Computed values

We ran r2SCAN on monoclinic Pb2TiO7Se2ClF in #4 and found that its elastic shear modulus is 25.4 GPa, its Young's modulus of elasticity is 63.4 GPa, its Poisson's ratio is 0.25, its crystallographic density D_x is 5.79 g/cc, its K is 40.2 GPa and its A_U is 0.84. When Pb2TiO7Se2ClF (P21) is measured, the density is 5.867 g/cm³ (monoclinic, calculated from X-ray cell).

We ran r2SCAN on cubic double perovskite strontium gallium tantalate and found that its incompressibility is 183 GPa.

We ran r2SCAN on monoclinic Sr2SnO9P2 in #15 and found that its average QTAIM atomic volume of Sr is 16.5 Å^3, its average QTAIM atomic volume of Sn is 9.8 Å^3, its average QTAIM atomic volume of P is 2.8 Å^3 and its average QTAIM atomic volume of O is 14.4 Å^3.

When orthorhombic Zn2CuSc in #63 is calculated with r2SCAN, the width of the energy range where the principal components of Re ε differ in sign is 0.00 eV and the average imaginary part of the interband relative permittivity (800–2500 nm) is 38.

We ran r2SCAN on cubic PuPmK2O6 in #225 and found that its ΔE_f is -2.69 eV atom⁻¹.

We ran r2SCAN+rVV10 on tetragonal LaFr3Cl6 in #84 and found that its nearest-neighbour La–Cl distance is 2.77 Å and its nearest-neighbour Fr–Cl distance is 3.47 Å.

We ran r2SCAN+rVV10 on triclinic Am2Cs3Cl8 in #2 and found that its nearest-neighbour Am–Cl distance is 2.75 Å and its nearest-neighbour Cs–Cl distance is 3.27 Å.

We ran r2SCAN on monoclinic Pu2Ba3LiO9 in #8 and found that its volume per atom is 15.5 Å³/atom.

When tetragonal AlAu2Ti3 in #123 is calculated with r2SCAN, the interband contribution to ε_2 at 3 eV is 12 and the interband contribution to ε_2 at 5 eV is 9.3.

We ran r2SCAN on orthorhombic Pd4Se in #43 and found that its ΔE_f is -0.09 eV atom⁻¹.

We ran r2SCAN on tetragonal CuNpPO in #129 and found that its V_zz at the Cu nucleus is 1.16 ×10²¹ V/m², its η of the EFG at Cu is 0.16, its unsigned quadrupole coupling constant (QCC) of Cu is 6.17 MHz, its max. NQR freq. (Cu) is 3.10 MHz, its V_zz at the P nucleus is -1.05 ×10²¹ V/m² and its η of the EFG at P is 0.23.

When Na2RaSi2O6 in P21 is calculated with r2SCAN, the volume per atom is 14.6 Å³/atom.